crystal, case, theory, remark, number of s electrons gained within the atom's sphere on introducing the defect
amorphous gallium-zinc oxide (1:2 Ga:Zn), "Zn atom (with a share of the trapped electrons; neighbours O at 1.97, 2.02 and 2.18 Å; nearest metal Zn at 2.45 Å; 1.6 Å from the defect) at an O vacancy with one H 3.9 Å away (charge -1; as H on metal; the missing O was bonded to 1 Ga and 3 Zn; the metals nearest to the vacant site are Zn at 1.5 Å, Zn at 1.6 Å, Zn at 1.8 Å, Zn at 2.0 Å and Zn at 3.3 Å)", r²SCAN, "a learned potential made the glass; metals trap two of the electrons, and in HSE06 such forms are almost never as stable as charge +1", 0.11
amorphous In-Ga-Zn oxide (In:Ga:Zn = 1:3:6), "Zn atom (with a share of the trapped electrons; neighbours O at 1.90, 1.99 and 2.07 Å; nearest metal Ga at 2.38 Å; 4.61 Å from the defect) at an O vacancy holding one H (charge -1; as H on metal; the missing O was bonded to 2 Ga and 1 Zn; nearest metals Ga at 1.7 Å, Zn at 1.9 Å, Ga at 2.5 Å, Zn at 3.2 Å and Ga at 3.3 Å)", r²SCAN, "a learned potential made the glass; it may ionize in a larger cell; metals trap two of the electrons, and in HSE06 such forms are almost never as stable as charge +1", 0.09
amorphous indium-gallium oxide (2:1 In:Ga), "In atom (with a share of the trapped electrons; neighbours O at 2.10, 2.24 and 2.28 Å; nearest metal Ga at 2.63 Å; 2.55 Å from the defect) at interstitial H (charge -1; as a hydroxyl; nearest metals In at 2.6 Å, In at 2.6 Å, In at 2.6 Å, Ga at 2.8 Å and In at 2.9 Å)", r²SCAN, "a learned potential made the glass; it may ionize in a larger cell; metals trap two of the electrons, and in HSE06 such forms are almost never as stable as charge +1", 0.24
amorphous InGaZnO_x (In/Ga/Zn molar ratio 2/3/1), "In atom (with a share of the trapped electrons; neighbours O at 2.18, 2.21, 2.22 and 2.22 Å; H at 2.14 Å; nearest metal Ga at 2.60 Å; 1.55 Å from the defect) at an O vacancy holding one H (charge -1; as H on metal; the missing O was bonded to 1 In, 2 Ga and 1 Zn; nearest metals In at 1.6 Å, Ga at 2.0 Å, Ga at 2.1 Å, Zn at 2.7 Å and Ga at 3.5 Å)", r²SCAN, "a learned potential made the glass; it may ionize in a larger cell; metals trap two of the electrons, and in HSE06 such forms are almost never as stable as charge +1", 0.11
amorphous-phase Ga2O3, "Ga atom (with a share of the trapped electrons; neighbours O at 1.87, 1.88 and 1.91 Å; nearest metal Ga at 2.50 Å; 1.5 Å from the defect) at an O vacancy (charge 0; the missing O was bonded to 3 Ga; nearest metals Ga at 1.5 Å, Ga at 1.6 Å, Ga at 2.1 Å, Ga at 3.2 Å and Ga at 3.4 Å)", r²SCAN, a learned potential made the glass, 0.08
amorphous InGaZnO_x (In/Ga/Zn molar ratio 2/1/1), "In atom (with a share of the trapped electrons; neighbours O at 2.19, 2.25, 2.25, 2.31 and 2.32 Å; nearest metal In at 2.85 Å; 3.73 Å from the defect) at an O vacancy holding one H (charge -1; as H on metal; the missing O was bonded to 1 In and 2 Ga; nearest metals Ga at 1.9 Å, Ga at 2.0 Å, In at 2.3 Å, In at 3.0 Å and Zn at 3.5 Å)", r²SCAN, "a learned potential made the glass; it may ionize in a larger cell; metals trap two of the electrons, and in HSE06 such forms are almost never as stable as charge +1", 0.08
amorphous In-Ga-Zn oxide (In:Ga:Zn = 1:3:2), "In atom (with a share of the trapped electrons; neighbours O at 2.13, 2.17 and 2.17 Å; nearest metal In at 2.90 Å; 3.88 Å from the defect) at interstitial H (charge -1; as a hydroxyl; nearest metals Zn at 2.6 Å, Zn at 2.7 Å, Ga at 2.7 Å, In at 2.8 Å and Ga at 2.9 Å)", r²SCAN, "a learned potential made the glass; metals trap two of the electrons, and in HSE06 such forms are almost never as stable as charge +1", 0.14
amorphous InGaZnO4 quenched at 270 K/ps, "In atom (with a share of the trapped electrons; neighbours O at 2.14, 2.24, 2.25 and 2.29 Å; nearest metal Ga at 2.77 Å; 2.11 Å from the defect) at an O vacancy holding one H (charge -1; as H on metal; the missing O was bonded to 1 In, 1 Ga and 2 Zn; nearest metals Ga at 1.7 Å, Zn at 1.9 Å, In at 2.1 Å, Zn at 2.2 Å and Zn at 3.4 Å)", r²SCAN, "a learned potential made the glass; metals trap two of the electrons, and in HSE06 such forms are almost never as stable as charge +1", 0.11